{"formula": "tetragonal SnAlAgS4", "sg": "I-4, No. 82", "xc": "PBEsol", "remark": "doubtful", "hole eff. mass (directional harmonic avg.) [m_0]": 0.473}
{"formula": "tetragonal SnZnLi2Te4", "sg": "I-42m, No. 121", "xc": "BEEF-vdW", "hole eff. mass (directional harmonic avg.) [m_0]": 0.297}
{"formula": "monoclinic Li3H3As2", "sg": "Pm, No. 6", "xc": "LDA", "hole eff. mass (directional harmonic avg.) [m_0]": 0.536}
{"formula": "monoclinic BiY3S4Se2", "sg": "Pm, No. 6", "xc": "HSE06+D3(BJ)", "remark": "doubtful", "hole eff. mass (directional harmonic avg.) [m_0]": 1.602}